With r2SCAN+rVV10, we obtain for the reaction OH* + NH3 → NH2* + H2O (surface group's replacement) on OH-terminated anatase TiO₂(001) with 4.7 terminal OH groups per nm² (surface supercell of 1.28 nm²) a qB(reacting Ti, TS) of 2.29 e, a qB(reacting O, TS) of -1.24 e, a qB(reacting N, TS) of -1.25 e and a qB(reacting H, TS) of 0.64 e. With r2SCAN+rVV10, we obtain for the reaction WF5* → WF4* + F* (further dissociation; following WF6 → WF5* + F*; the grafted W is bonded to one N of the surface) on TiN(100) surface, no adsorbates or surface termination groups (surface supercell of 1.16 nm²) (remark: its electronic state is in doubt) a qB(reacting Ti, TS) of 1.84 e, a qB(reacting W, TS) of 2.05 e and a qB(reacting F, TS) of -0.75 e.